{"formula": "Si₃H₈(ads) → SiH₃SiH₂SiH₂(ads) + H(ads) on WSi₂(112) (tetragonal, Si termination, F precoverage 14.5 nm⁻²)", "case": "cell cross-section 1.24 nm^2", "xc": "r2SCAN+rVV10//rev-vdW-DF2", "remark": "the same calculation in rev-vdW-DF2 missed its lab check on clean surfaces' barriers; the layer has a lower arrangement that the search missed; the surface itself rearranges; counts from the reactant's rearranged layer; the top may be too high, as its layer is in a higher form than the reactant's; may include a further rebuilding of the surface", "transition-state energy referenced to the vapour-phase reactant [eV]": 1.23}
{"formula": "zincblende silicon carbide", "case": "vanadium at the Si position, 3C polytype, charge 0, spin 1/2, about D2d symmetry, nucleus: C with 4 Si at 1.89 Å, 3.61 Å from the atom with the most spin, mean of 8 alike", "xc": "r2SCAN on HSE06 geometries", "Voronoi atomic spin population ρ [electrons]": 0.000}
{"formula": "silica", "sg": "P4₁2₁2", "case": "α-cristobalite, shear on (010) along [100], other stresses relaxed", "xc": "DFT-PBEsol", "remark": "the same calculation in r2SCAN missed its lab check; in r2SCAN an instability sets in before the peak", "τ_ideal (true shear stress, first peak) [GPa]": 15.5}
{"formula": "beta-Ga2O3", "sg": "C2/m", "case": "N on O's site next to a vacancy of O, on the O site with 3 Ga neighbours at a mean 1.91 Å and the O site with 4 Ga neighbours at a mean 2.01 Å, net spin 0 μB at charge +1 and 1 μB at charge 0, in a metastable form at charge +1", "xc": "DFT-r2SCAN", "remark": "one charge is never the lowest (negative U); the host also self-traps holes; such energies were too low in their lab check", "vertical emission energy for radiative capture of a hole by the defect in charge state 0 [eV]": 0.81}
{"formula": "single Co adatom on the Ru_0.75W_0.25 top layer of Ru(0001)", "xc": "DFT-PBEsol", "remark": "the same calculation in r2SCAN+rVV10 missed its lab check on metal adatoms; the added element's arrangement is assumed", "adatom adsorption energy E_ads (gas-phase atom as zero, negative if bound) [eV]": -4.913}
{"formula": "hydrogenated amorphous carbon (a-C:H, 36 at.% H, C₉₆H₅₄ cell)", "case": "reaction C=C + NH3 → C(NH2)-CH of one molecule with one C=C bond, at one 1.35 Å bond picked as typical, with the attacked C bonded to 3 C, and the double bond's other C to 1 H and 2 C at angles of 120° and 124° to the bond", "xc": "r2SCAN+rVV10", "remark": "barely checked against measurements; the glass is a bond-switching model; probably about 0.2 eV too low, to judge by coupled cluster on molecules", "ΔE‡ (relative to the separated gas molecule and glass) [eV]": 3.36, "ΔE‡ relative to the molecule's lowest minimum beside the bond [eV]": 3.83}
{"formula": "(2×1)-reconstructed silicon (100) surface with one chlorine atom bonded to each dimer atom", "case": "one impact of a neutral 50 eV Ar atom, incident at 30° from the normal, on a line that passes 1.19 Å from Cl 1.9 Å above the top and 1.03 Å from Si 1.2 Å below the top, slab at 0 K, depths below the host's highest atom, negative above it", "xc": "r2SCAN molecular dynamics", "remark": "one trajectory, not a mean", "increase in potential energy at t = 23.1 fs [eV]": 9.16, "increase in potential energy at t = 28.3 fs [eV]": 5.23, "increase in potential energy at t = 60.5 fs [eV]": 16.50, "increase in potential energy at t = 132.5 fs [eV]": 32.19, "increase in potential energy at t = 211.2 fs [eV]": 28.19, "increase in potential energy at t = 298 fs [eV]": 24.25}
{"formula": "m-zirconium dioxide", "case": "Ru at the Zr position (Ru_Zr), defect charge -3, electron spin 1/2, point symmetry ~C1", "xc": "r2SCAN on HSE06 geometries", "remark": "this charge is never the stable one", "total net spin on oxygen atoms [electrons]": 0.13, "total net spin on ruthenium atoms [electrons]": 0.91, "total net spin on zirconium atoms [electrons]": -0.04}
{"formula": "W diffusion along the Σ5 (210)[001] symmetric tilt grain boundary in fcc Ir", "xc": "DFT-r2SCAN", "remark": "this method missed its lab check", "E_seg relative to the most stable bulk Ir site (negative = bound) [eV]": -0.11}
{"formula": "rock-salt PbSe", "sg": "Fm-3m", "case": "Al on Pb's site", "xc": "r2SCAN+rVV10 with HSE06 band edges + a hydrogenic model with r2SCAN's band mass", "remark": "spin-orbit coupling matters here, and is left out; this method missed its lab check", "(+1/0) thermodynamic transition level above the valence band edge [eV]": 0.72, "(+1/0) thermodynamic transition level below the conduction band edge [eV]": 0.00}
{"formula": "alpha-arsenic selenide", "case": "Co at the As position (Co_As), 4e Wyckoff site, 3 Se neighbours, mean distance 2.42 Å", "xc": "DFT-HSE06", "remark": "a charge may not be stable; a further charge may be stable; this method missed its lab check", "maximum stable charge state [e]": 2}
{"formula": "Ge(100)-(2×1), with one H on each dimer atom", "case": "recoil ejection of Ge from the surface, kick along the outward normal to the Ge atom, which has 4 Ge-Ge bonds to the surface and lies 2.72 Å below the highest atom, 1.28 nm² cell at 0 K", "xc": "PBEsol on r2SCAN geometries", "remark": "the same calculation in r2SCAN missed its lab check on differences between elements' cohesive energies", "unrelaxed removal energy of neutral Ge (all atoms fixed) [eV]": 7.64}
{"formula": "reaction Rh(CH2CHCHCH2)(Cp)* → Rh(CH2CHCHCH2)* + (Cp)* on Rh(211) precovered with 1.7 (Cp) per nm²", "case": "cell cross-section 1.78 nm^2", "xc": "RPBE//rev-vdW-DF2", "remark": "the layer rearranges into a higher form than its reference, and a lower one may exist; the search may have missed a lower arrangement of the layer; the reactant is unbound in this method, so this means little", "activation energy from the adsorbed reactant [eV]": 0.15}
{"formula": "amorphous oxide of In and Zn in the atomic ratio 1:5", "case": "Zn atom (neighbours O at 1.90, 1.90 and 1.91 Å; nearest metal Zn at 2.74 Å; 2.08 Å from the defect) at an O vacancy (charge +2; the missing O was bonded to 4 Zn; nearest metals Zn at 2.0 Å, Zn at 2.1 Å, Zn at 2.3 Å, Zn at 2.5 Å and Zn at 3.3 Å)", "xc": "DFT-r2SCAN", "remark": "not checked against measurements; a learned potential made the glass; includes a lasting rearrangement of the glass; without the cell's charged background, about 0.2 eV higher per unit of positive charge; with the core hole its sign may differ", "initial-state Zn 1s core-level binding energy shift relative to the Zn average in the defect-free film [eV]": 1.12, "defect-induced initial-state shift in the Zn 1s binding energy of the same atom [eV]": 1.16}
{"formula": "a-HfOF₂", "case": "reaction Hf(NMe2)2* + F* + Ga(NMe2)3(g) → Hf(NMe2)3* + GaF(NMe2)2(g) at a top Hf atom (originally bonded to 6 F), 1.39 nm^2 surface supercell", "xc": "rev-vdW-DF2//r2SCAN+rVV10", "remark": "not checked against measurements; one site of one small amorphous model", "ΔE of ligand uptake [eV]": 0.53}
{"formula": "gaseous SiMe2(vinyl)", "case": "name: dimethyl(vinyl)silicon", "xc": "G0W0@ωB97X-D3(BJ)//ωB97X-D3(BJ)", "remark": "not checked against measurements", "electron binding energy of occupied level 13, numbered downward from the highest with degenerate levels taken together [eV]": 22.2, "electron binding energy of occupied level 14, numbered downward from the highest with degenerate levels taken together [eV]": 22.7, "electron binding energy of occupied level 15, numbered downward from the highest with degenerate levels taken together [eV]": 24.1}
{"formula": "GeSe₂ (amorphous)", "case": "reaction Se-Se + HBr → Se-Br + H-Se of one molecule with one Se-Se bond, at one 2.35 Å bond picked as typical, with the attacked Se bonded to 1 Se and 1 Ge, and the leaving Se to 1 Se and 1 Ge at an angle of 91° to the bond, at the transition state", "xc": "r2SCAN+rVV10", "remark": "a learned potential made the glass", "ν_imag (rest of the glass frozen) [cm-1]": 8, "distance between the attacked and leaving Se atoms [Å]": 2.37, "distance between the attacked Se and the Br of the molecule [Å]": 3.86, "Br–H distance (Br from the molecule, H the transferred atom) [Å]": 4.99, "distance between the leaving Se and the transferred H [Å]": 1.49}
{"formula": "Ge₄Se₃S", "sg": "P1̄", "case": "Sb at the Ge position (Sb_Ge), ordered alloy, Wyckoff 2i, site coordination 1 S + 2 Se, d_avg = 2.53 Å", "xc": "DFT-HSE06", "shortest Sb–S bond length, q = +1 [Å]": 2.49, "displacement of Sb from the lattice site in charge state +1 [Å]": 0.04, "shortest Sb–Se bond length, q = -1 [Å]": 2.65, "displacement of Sb from the lattice site in charge state -1 [Å]": 0.43}
{"formula": "reactant complex of the gas-phase oxidative addition Ir(hfac)(CO) + HI → IrH(hfac)I(CO)", "case": "singlet; hfac: hexafluoroacetylacetonate", "xc": "ωB97X-D3(BJ)", "I–H distance (bond broken in the reaction) [Å]": 1.62, "Mayer bond order (MBO) of the I–H bond cleaved during the reaction": 0.95, "Ir–I distance (bond formed in the reaction) [Å]": 2.56, "Ir–I Mayer BO (bond made in the reaction)": 0.67, "Ir–H distance (bond formed in the reaction) [Å]": 3.18, "Ir–H Mayer BO (bond made in the reaction)": 0.00}
{"formula": "amorphous Ta3N5", "case": "one Ar atom, at one cell's lowest site, centred 2.61 Å from the nearest atom of the undisturbed glass, closest contact Ar to N 2.70 Å", "xc": "r2SCAN+rVV10", "remark": "not checked against measurements; a learned potential made the glass; bonds of the glass change", "solution energy (relative to the free gas, negative if bound) [eV]": 1.15, "change in zero-point energy on dissolution [eV]": 0.03}
{"formula": "AlN (0001) face with adsorbed fluorine (F/top-layer Al atomic ratio = 0.75)", "case": "O atom (bonded to H and C, and to Al of the surface; donating an H bond to F) of intact adsorbed EtOH, adsorbed at an areal density of 1.00/nm²", "xc": "r2SCAN on r2SCAN+rVV10 geometries", "remark": "the slab has an unscreened polarization field; a bond of the surface opens", "ground-state partial charge on O from Bader analysis [e]": -1.35, "net Bader charge of the core-ionized oxygen atom, core-hole charge included [e]": -0.85, "number of electrons gained by the adsorbate on core-hole formation from Bader analysis, which overestimates the charge transfer": 0.15}
{"formula": "cubic boron arsenide", "sg": "F4̄3m", "case": "Sc at the B position (Sc_B)", "xc": "r2SCAN with HSE06 band edges", "lowest stable defect charge state [e]": 0.00}
{"formula": "one H atom captured in an O vacancy in a-AlSnZnO_x (Al:Sn:Zn = 1:2:4)", "xc": "HSE06 (relaxed in HSE06)", "remark": "a learned potential made the glass; not checked against measurements; leaves out levels buried in the valence band; some of its traps are shallow in r2SCAN, and may ionise in a larger cell", "standard deviation across sites of the occupied Kohn–Sham defect state energy, in the -1 charge state [eV]": 0.21}
{"formula": "N-for-O substitution in amorphous Ga-Zn oxide with 1 Ga to every 1 Zn", "case": "EF at the CBM, chemical potentials referenced to ½N₂ and ½O₂", "xc": "DFT-r2SCAN", "remark": "a learned potential made the glass; not checked against measurements, and a related check on crystals missed", "standard deviation of the defect formation energy across sites (q = +1) [eV]": 0.39, "standard deviation of the defect formation energy across sites (q = -1) [eV]": 0.28}
{"formula": "O interstitial close to the Si(001)/HfO₂ interface", "case": "0.7 Å into the Si from interface 1, the upper (001) face of Si against HfO2, bonded to 2 Si at charge 0, bonded to 1 Hf + 2 Si at charge -2, Fermi level at the VBM of Si, against O2 molecules", "xc": "HISS", "remark": "one site in one model; not checked against measurements", "formation energy (q = 0) [eV]": -4.33, "formation energy (q = -2) [eV]": -0.76}
{"formula": "first activated complex in the rupture of the Ga-O bond of the Ga₂O₃ model cluster GaCl₂(H₂O)-OGa(OH)₂(H₂O) by the combined action of HF and H₃O⁺ in aqueous medium", "case": "3 further explicit waters, etchant at 1 mol/L, its parts already together, a path on which the metal first binds the new group; at this point: Ga-F forms", "xc": "ωB97M-V/SMD//B3LYP-D4", "WBI(Ga–O_leaving)": 0.49, "intrinsic atomic orbital (IAO) charge on the Ga center [e]": 1.06, "IAO charge on the leaving O [e]": -0.80, "Wiberg bond index of the forming Ga–F bond": 0.13}
{"formula": "near-interface Si_C centre for SiO₂ on the polar faces of 4H-SiC, interface model 3", "case": "C-terminated (0001̄) 4H-SiC/SiO₂ interface 2, site 5.8 Å from it on the 4H-SiC side, bonded to 4 Si", "xc": "TASK", "remark": "one site in one model; one charge is only metastable; the same calculation in HSE06 missed its lab check", "thermodynamic transition level ε(+2/+1) relative to the 4H-SiC valence band maximum [eV]": -0.40}
{"formula": "Cl substituting for Mo at the coincidence interface of tetragonal MoSi2(110) with two sheets of graphene", "case": "one solute atom per 0.71 nm², matched at 4:13 surface cells, rotated by 13.9°, graphene strained by 2.1% and 1.8%", "xc": "r2SCAN+rVV10", "remark": "not checked against measurements; an idealized interface, with no sites tried inside the graphene", "free-surface segregation energy from a substitutional site in bulk MoSi₂ (negative if bound), solute on the MoSi₂ fracture surface [eV]": -6.85}
{"formula": "the reaction NH3* + Cl* → NH2* + HCl* on Al-terminated Ni2Al3(10-11)", "xc": "r2SCAN+rVV10//rev-vdW-DF2", "remark": "not checked against measurements", "reaction energy for separately adsorbed reactants and products [eV]": 1.39}
{"formula": "C on Si's site near the interface of SiO2 on Si3N4", "case": "1.8 Å into the amorphous SiO2 from interface 2, at a site bonded to 1 N + 3 O", "xc": "TASK", "remark": "one site in one model; shallow levels aren't counted; includes a wider rearrangement of the stack; its depth differs with its charge", "stable charge state q at EF = EV (amorphous Si₃N₄) [e]": 0.00, "most stable charge state when EF lies at the CBM of a-Si₃N₄ [e]": -2}
{"formula": "tetragonal STO", "sg": "I4/mcm", "case": "Ru at the Ti position (Ru_Ti), charge +1, spin 3/2, about C1 symmetry, nucleus: Ti with 6 O at 1.87 to 2.04 Å, 3.93 Å from the atom with the most spin, mean of 3 alike", "xc": "DFT-HSE06", "remark": "not checked against measurements; some of the distortion may be the host's own", "⁴⁷Ti QCC [MHz]": 10.4, "ηQ": 0.55}
{"formula": "iridium monosilicide", "sg": "Pnma", "case": "Os at the Ir position (Os_Ir)", "xc": "optB86b-vdW on r2SCAN geometries", "remark": "not checked against measurements", "dissolution energy of Os with elemental bulk Os and Ir as reference states [eV]": 0.94}